Ca2SnBi4 in I4/mmm was studied in PBEsol, where its density of states within about 0.4 eV of the Fermi energy equals 0.468 states/eV per atom.
I_Te (site 1 of 4) in HfSe2Te4Zr2 in P1 (site fraction 1/16) was studied in HISS, where its density of states within about 0.4 eV of the Fermi energy equals 0.217 states/eV per atom.
Within r2SCAN, Si_Sn in NiAs-type PtSn in P63/mmc (site fraction 1/24) is found to have a density of states within about 0.4 eV of the Fermi energy of 0.317 states/eV per atom.
Neutral V_P (site 1 of 3) in CuNi3P4Sr2 in P-4m2 (30-site supercell) was studied in BEEF-vdW, where its density of states within about 0.4 eV of the Fermi energy equals 0.513 states/eV per atom.
Within HSE06, neutral Hf_Ti in Hf2RhTi3 in R-3m (24-site supercell) is found to have a density of states within about 0.4 eV of the Fermi energy of 0.990 states/eV per atom.
Within rMS-RPBEl, Au in C2/m is found to have a density of states within about 0.4 eV of the Fermi energy of 0.290 states/eV per atom.
Within r2SCAN+SOC, BaGa3In4 in P4/mmm is found to have a density of states within about 0.4 eV of the Fermi energy of 0.308 states/eV per atom.
Ta_Sn in Cu3Sn in P63/mmc (site fraction 1/6) was studied in LDA, where its density of states within about 0.4 eV of the Fermi energy equals 0.323 states/eV per atom.
Ge5TeY8 in I-4 was studied in r2SCAN, where its density of states within about 0.4 eV of the Fermi energy equals 0.664 states/eV per atom.
In_Pd in Ag3Ba4Pd in Pmm2 (site fraction 1/4) was studied in TM, where its density of states within about 0.4 eV of the Fermi energy equals 0.746 states/eV per atom.
BaMgO6SrTa in F-43m was studied in r2SCAN, where its density of states within about 0.4 eV of the Fermi energy equals 0.673 states/eV per atom.
Sn substituting for Al (site 2 of 2) in Ti4CuAl3 in P4/mmm (1 in 12) was studied in PBEsol, where its density of states within about 0.4 eV of the Fermi energy equals 0.871 states/eV per atom.
Within TM, Zr_Ca in CaCu4In in F-43m (site fraction 1/4) is found to have a density of states within about 0.4 eV of the Fermi energy of 0.360 states/eV per atom.
AgRhTe4 in P2/m was studied in MS0, where its density of states within about 0.4 eV of the Fermi energy equals 0.336 states/eV per atom.
Within HSE06, neutral V_Sr in Ag3Ga4InSr2 in P-4m2 (30-site supercell) is found to have a density of states within about 0.4 eV of the Fermi energy of 0.421 states/eV per atom.
Within HISS, neutral V_O (3-fold site) in Bi3O7Si in P63 (44-site supercell) is found to have a density of states within about 0.4 eV of the Fermi energy of 0.252 states/eV per atom.
Within PBEsol, neutral V_Cr in Cr2TaW in Fm-3m (32-site supercell) is found to have a density of states within about 0.4 eV of the Fermi energy of 0.718 states/eV per atom.
Mn_Fe (site 6 of 6) in Co4Fe6NiPd in P4mm (16.7% Mn doping) was studied in LDA (remark: doubtful), where its density of states within about 0.4 eV of the Fermi energy equals 1.573 states/eV per atom, its spin polarisation in the vicinity of the Fermi level equals -35.31 %, its total magnetic moment per cell equals 15.05 Bohr magnetons and its highest spin moment of any atom equals 2.796 Bohr magnetons.
Within r2SCAN, S substituting for Te (site 1 of 2) in Sc5BiTe4 in C2/m (1 in 12) is found to have a density of states within about 0.4 eV of the Fermi energy of 0.575 states/eV per atom.
Within HSE06, Ag4Sc7TaZn4 in I4/mmm (short dopant–dopant distance) is found to have a density of states within about 0.4 eV of the Fermi energy of 0.557 states/eV per atom.
Within r2SCAN, La_Eu in Ag5Eu in P6/mmm (site fraction 1/6) is found to have a density of states within about 0.4 eV of the Fermi energy of 0.988 states/eV per atom, a spin polarisation in the vicinity of the Fermi level of 59.97 %, a total magnetic moment per cell of 37.04 Bohr magnetons and a highest spin moment of any atom of 6.963 Bohr magnetons.
Zn_In (site 1 of 3) in Au4BiIn7 in P-43m (site fraction 1/14) was studied in PBEsol, where its density of states within about 0.4 eV of the Fermi energy equals 0.339 states/eV per atom.
BaGe2PdRh in I-4m2 was studied in WC, where its density of states within about 0.4 eV of the Fermi energy equals 0.629 states/eV per atom.
Within HSE06, MgNiSc2 in P4/mmm is found to have a density of states within about 0.4 eV of the Fermi energy of 0.544 states/eV per atom.
Within OFR2, C substituting for O in Ba2YSnO6 in Fm-3m (16.7% C) is found to have a density of states within about 0.4 eV of the Fermi energy of 0.448 states/eV per atom.
Within HSE06, Al2N3Ti5 in R-3m is found to have a density of states within about 0.4 eV of the Fermi energy of 0.359 states/eV per atom.
Nb_Pt in L12 Cu3Pt (site fraction 1/8) was studied in HSE06, where its density of states within about 0.4 eV of the Fermi energy equals 0.274 states/eV per atom.
Within PBEsol+SOC, HfTaSi2C4 in P3m1 is found to have a density of states within about 0.4 eV of the Fermi energy of 0.253 states/eV per atom.
A neutral N interstitial in HfCrAl4 in Pmma (24-atom cell) was studied in r2SCAN+rVV10, where its density of states within about 0.4 eV of the Fermi energy equals 0.395 states/eV per atom, its spin polarisation in the vicinity of the Fermi level equals -21.55 %, its total magnetic moment per cell equals 5.966 Bohr magnetons and its highest spin moment of any atom equals 1.706 Bohr magnetons.
Pb substituting for Fe in FeSn2 in Fmmm (1 in 12) was studied in HSEsol, where its density of states within about 0.4 eV of the Fermi energy equals 0.368 states/eV per atom, its spin polarisation in the vicinity of the Fermi level equals 0.76 %, its total magnetic moment per cell equals 2.381 Bohr magnetons and its highest spin moment of any atom equals 3.062 Bohr magnetons.
Au_Cu in CuIr7 in Fm-3m (site fraction 1/4) was studied in vdW-DF-cx, where its density of states within about 0.4 eV of the Fermi energy equals 1.203 states/eV per atom.
Y substituting for Sc (site 1 of 4) in Sc9ZrIn2 in P4/mmm (1 in 18) was studied in MS-PBEl, where its density of states within about 0.4 eV of the Fermi energy equals 1.305 states/eV per atom.